Computed values

Calculations on a Ga atom (bonded to 4 O; 3.26 Å from the defect) at an O vacancy holding one H (charge +1; as H on metal; the missing O was bonded to 1 In, 1 Ga and 2 Zn; nearest metals Ga at 1.9 Å, Zn at 2.4 Å, Zn at 2.5 Å, In at 2.8 Å and Ga at 3.3 Å) in amorphous InGaZnO4 generated with a cooling rate of 270 K/ps with HSE06 on r²SCAN geometries (remark: such values missed their lab check; a learned potential made the glass) yield a ⁷¹Ga NMR quadrupolar coupling parameter C_Q of -9.9 MHz. With HSE06 on r²SCAN geometries, we obtain for a Ga atom (bonded to 4 O; 3.29 Å from the defect) at an O vacancy holding one H (charge +1; as H on metal; the missing O was bonded to 3 In and 1 Zn; nearest metals In at 2.1 Å, In at 2.3 Å, Zn at 2.3 Å, In at 2.4 Å and Zn at 3.2 Å) in amorphous In-Ga-Zn oxide (In:Ga:Zn = 4:2:3) (remark: such values missed their lab check; a learned potential made the glass) a ⁷¹Ga NMR quadrupolar coupling parameter C_Q of 17.0 MHz. Calculations on a Ga atom (bonded to 5 O; 3.84 Å from the defect) at an O vacancy holding one H (charge -1; as H on metal; the missing O was bonded to 1 In, 1 Ga and 2 Zn; nearest metals Zn at 1.4 Å, Ga at 1.6 Å, Zn at 2.3 Å, In at 2.4 Å and Ga at 3.4 Å) in amorphous phase of In-Ga-Zn-O with 1:3:2 cation stoichiometry with HSE06 on r²SCAN geometries (remark: such values missed their lab check; a learned potential made the glass; it may ionize in a larger cell; metals trap two of the electrons, and in HSE06 such forms are almost never as stable as charge +1) yield a ⁷¹Ga NMR quadrupolar coupling parameter C_Q of 14.9 MHz. With LAK on r²SCAN geometries, we obtain for a Ga atom (bonded to 5 O at 1.84 to 2.03 Å) in amorphous phase of In-Ga-Zn-O with 1:4:1 cation stoichiometry (non-defective cell, melt-quench realization 1) (remark: such values missed their lab check; a learned potential made the glass) a ⁷¹Ga NMR quadrupolar coupling parameter C_Q of -20.6 MHz. With HSE06 on r²SCAN geometries, we obtain for a Ga atom (with a share of the trapped electrons; neighbours O at 1.89, 1.94 and 1.95 Å; nearest metal In at 2.81 Å; 1.81 Å from the defect) at an O vacancy holding one H (charge -1; as H on metal; the missing O was bonded to 1 In, 2 Ga and 1 Zn; nearest metals Ga at 1.8 Å, In at 2.0 Å, In at 2.2 Å, Zn at 2.5 Å and In at 3.2 Å) in amorphous phase of In-Ga-Zn-O with 1:2:1 cation stoichiometry (remark: such values missed their lab check; a learned potential made the glass; the structure isn't a minimum in HSE06; metals trap two of the electrons, and in HSE06 such forms are almost never as stable as charge +1) a ⁷¹Ga NMR quadrupolar coupling parameter C_Q of -18.8 MHz and an EFG asymmetry parameter η of 0.55. Calculations on a Ga atom (bonded to 5 O; 3.73 Å from the defect) at an O vacancy holding one H (charge -1; as H on metal; the missing O was bonded to 1 In and 2 Zn; nearest metals Zn at 1.6 Å, Zn at 1.9 Å, In at 2.0 Å, Zn at 3.0 Å and Zn at 3.1 Å) in amorphous In-Ga-Zn oxide (In:Ga:Zn = 1:1:2) with r²SCAN (remark: such values missed their lab check; a learned potential made the glass; it may ionize in a larger cell; metals trap two of the electrons, and in HSE06 such forms are almost never as stable as charge +1) yield a ⁷¹Ga NMR quadrupolar coupling parameter C_Q of -28.1 MHz and an EFG asymmetry parameter η of 0.53. Calculations on a Ga atom (bonded to 4 O; 3.52 Å from the defect) at an O vacancy (charge +2; the missing O was bonded to 3 Ga; nearest metals Ga at 2.6 Å, Ga at 2.8 Å, Ga at 2.8 Å, Ga at 3.0 Å and Ga at 3.2 Å) in amorphous Ga2O3 with r²SCAN (remark: such values missed their lab check; a learned potential made the glass; the sign means little, as η is near 1) yield a ⁷¹Ga NMR quadrupolar coupling parameter C_Q of 6.2 MHz and an EFG asymmetry parameter η of 0.98. With r²SCAN, we obtain for a Ga atom (bonded to 4 O at 1.82 to 1.84 Å) in amorphous phase of In-Ga-Zn-O with 10:1:1 cation stoichiometry (non-defective cell, melt-quench realization 1) (remark: such values missed their lab check; a learned potential made the glass) a ⁷¹Ga NMR quadrupolar coupling parameter C_Q of -11.7 MHz and an EFG asymmetry parameter η of 0.53.